Computed values

crystal & system & functional & remark & isotropic hyperfine coupling constant of ¹⁷⁷Hf [MHz] & dipolar ¹⁷⁷Hf hyperfine coupling constant T (A∥ = a$_{iso}$ + 2T) [MHz] \\
\hline
baddeleyite-type HfO$_{2}$ & Nb$_\text{Hf}$–N$_\text{i}$, charge -1, spin 1/2, about C1 symmetry, nucleus: Hf with 7 O at 2.03 to 2.86 Å and 1 N at 2.18 Å, 3.53 Å from the atom with the most spin & HSE06 & hardly checked against measurements for such a metal; this charge is never the stable one; the isotropic part lacks core polarization & 27.6 & 0.72 \\